Computed values

| Formula | Space group | Case | Theory | Remark | Result |
|---|---|---|---|---|---|
| tetragonal SrHfN<sub>2</sub> | P4/nmm, No. 129 | at a pressure of 20 GPa | DFT-r2SCAN | doubtful | average electron effective mass 0.30 m₀ |
| rutile TiO<sub>2</sub> | - | - | SevenNet-0 (machine-learned potential) | - | E − E(P21/c) -31.39 meV/atom |
| In4Ga2As3Sb3 | C2 | +1.2% uniaxial strain along [001] | DFT-r2SCAN | - | lattice parameter along the a axis 18.40 angstrom; cell length b 6.186 angstrom; c 6.257 angstrom; theoretical density 5.544 g/cm³; average nearest-neighbor distance 2.591 angstrom; shortest center-to-vertex distance in the Ga coordination polyhedron 2.491 angstrom |
| rhombohedral Ba<sub>4</sub>CrMo<sub>2</sub>O<sub>12</sub> | R-3m, No. 166 | - | PBE+U | - | highest spin moment of any atom 2.120 μ_B |